When a neutral interstitial He atom in Rb$_2$ReCl$_6$ (Fm$\bar{3}$m, no. 225) (36-atom cell) is calculated with r2SCAN (remark: not the ground state), the displacement d$_{max}$ of the most displaced host atom is 0.013 Å.

When a neutral Bi interstitial in Cs$_2$SrMgBi$_2$ (P$\bar{4}$m2, no. 115) (24-atom cell) is calculated with r2SCAN, the displacement d$_{max}$ of the most displaced host atom is 1.487 Å.

We ran PBEsol on a neutral interstitial Li atom in Ba$_6$Os$_2$N$_6$O (R$\bar{3}$, no. 148) (30-atom cell) and found that its displacement d$_{max}$ of the most displaced host atom is 0.437 Å.

When a neutral Ni interstitial in NiSn$_2$ (Fm$\bar{3}$m, no. 225) (24-atom cell) is calculated with r2SCAN, the displacement d$_{max}$ of the most displaced host atom is 0.040 Å.

When a neutral O interstitial in Co2HfCSi (Cmcm) (30-atom cell) is calculated with r2SCAN, the displacement d$_{max}$ of the most displaced host atom is 0.302 Å.

When a neutral interstitial Cu atom in GaAl$_3$PAs$_3$ (P3m1, no. 156) (32-atom cell) is calculated with r2SCAN, the displacement d$_{max}$ of the most displaced host atom is 0.068 Å.

When a neutral interstitial H atom in Ti$_4$NbMo$_3$C$_4$ (R3m, no. 160) (24-atom cell) is calculated with r2SCAN, the displacement d$_{max}$ of the most displaced host atom is 0.006 Å.

We ran r2SCAN on a neutral O interstitial in LaAg$_2$O$_4$ (I4$_1$/a, no. 88) (28-atom cell) and found that its displacement d$_{max}$ of the most displaced host atom is 0.492 Å.